Calculated properties

Task: estimate the LAK on r²SCAN geometries result for an O atom (bonded to 1 Ga and 3 Zn; 3.26 Å from the defect) at an O vacancy holding two H (charge 0; as two H on metals; the missing O was bonded to 2 In, 1 Ga and 1 Zn; nearest metals In at 2.0 Å, In at 2.2 Å, Ga at 2.3 Å, Zn at 2.8 Å and Ga at 3.3 Å) in amorphous In-Ga-Zn oxide (In:Ga:Zn = 3:1:2) (remark: such values missed their lab check; a learned potential made the glass; includes a lasting rearrangement of the glass).
Answer: nuclear quadrupole coupling constant C_Q of ¹⁷O 1.48 MHz

Q: What does HSE06 hybrid DFT give for V_O+N near the a-Al2O3/ZnO(11-20) interface (at a depth of 0.5 Å in the ZnO from interface 1) (remark: one site in one model; this method missed its lab check)?
A: The isotropic N-14 hyperfine coupling constant of the atom with the largest spin density, charge state +2 is 30.1 MHz.

Q: What does HSE06 hybrid DFT give for a complex of Ge replacing Zr and the O vacancy in m-zirconia (charge +1, spin 1/2, on the O site with 3 Zr at a mean 2.09 Å, about C1 symmetry, nucleus: Ge with 4 O at 1.82 to 2.09 Å, part of the defect and with the most spin) (remark: this charge is never the stable one; the isotropic part lacks core polarization)?
A: The ⁷³Ge A-tensor principal component with the smallest absolute value is -876 MHz, the principal HFCC A(⁷³Ge), intermediate in magnitude is -878 MHz and the largest-magnitude principal value of the ⁷³Ge hyperfine tensor is -919 MHz.

Task: estimate the LAK on r²SCAN geometries result for a Ga atom (bonded to 4 O; 2.64 Å from the defect) at an O vacancy holding two H (charge +2; as one H on metal and a hydroxyl; the missing O was bonded to 2 In and 2 Ga; nearest metals Ga at 1.7 Å, In at 2.3 Å, In at 2.4 Å, Ga at 2.6 Å and In at 3.5 Å) in amorphous In-Ga-Zn-O (In:Ga:Zn = 3:2:1) (remark: such values missed their lab check; a learned potential made the glass).
Answer: ⁷¹Ga quadrupole coupling C_Q (eQV_zz/h) -38.6 MHz

Q: What does r2SCAN meta-GGA give for an O atom (bonded to 1 Ga and 3 Zn; 3.82 Å from the defect) at an O vacancy (charge 0; the missing O was bonded to 1 Ga and 2 Zn; nearest metals Ga at 1.5 Å, Zn at 1.6 Å, Zn at 2.5 Å, Ga at 3.2 Å and Ga at 3.5 Å) in amorphous Ga-Zn oxide (Ga:Zn = 5:1) (remark: not checked against measurements; a learned potential made the glass; with the core hole its sign may differ)?
A: The initial-state O 1s core-level binding energy shift relative to the O average in the defect-free film is -0.52 eV and the defect-induced initial-state shift in the O 1s binding energy of the same atom is 0.03 eV.

Task: estimate the LAK on r²SCAN geometries result for 4H-SiC (space group P6₃mc) with 1.56% of the Si atoms replaced by V (7.6×10²⁰ cm⁻³) (periodic neutral impurity centers of C1h symmetry, pseudo-cubic site with a first shell of 4 C, pristine r2SCAN lattice vectors, non-SOC calculation) (remark: not checked against measurements; another form is close in energy, and other methods may prefer it).
Answer: theoretical average minority-spin in-gap impurity band energy relative to the VBM 2.71 eV, theoretical E_bottom(in-gap impurity band, minority spin) − E_VBM 2.67 eV, theoretical top of the minority-spin in-gap impurity band relative to the VBM 2.75 eV, filling fraction of the minority-spin dopant-induced band in the bandgap 0.0 %, V-projected weight of the in-gap impurity band (minority spin) 85 % and weight of the minority-spin in-gap impurity band on the neighbors of V 2 %

Task: estimate the r2SCAN meta-GGA result for a complex of Fe replacing Ga and P replacing N in α-gallium nitride (charge -1, Cs symmetry, local vibrational mode: the 2nd highest of 3, in a phonon gap).
Answer: mode kinetic energy fraction on the defect P 0.72, squared amplitude of the normalised mass-weighted eigenvector on a Ga atom 2.20 Å from the defect P, larger of 2 such values 0.13, mode KE fraction on one Ga at 2.20 Å from defect P (lower of 2 values) 0.10 and vibration angle of the defect's P atom with respect to the c-axis 84 degrees

Q: What does r²SCAN+rVV10 give for the etch step (*Ge)(*GeF)2GeF + HCl(g) → (*Ge)(*GeF)GeClF + *GeHF (HCl breaking the Ge-Ge chain bond) on slab of Ge(110) whose top-layer atoms are each capped with one F (simulation box with 1.36 nm² in-plane area) (remark: its k-points omit Γ, so the gap may be too wide)?
A: The theoretical initial thin-slab band gap including surface states is 2.07 eV, the theoretical transition-state bandgap of the thin slab with surface states is 1.40 eV and the theoretical band gap of the thin slab with adsorbed products, including surface states is 1.95 eV.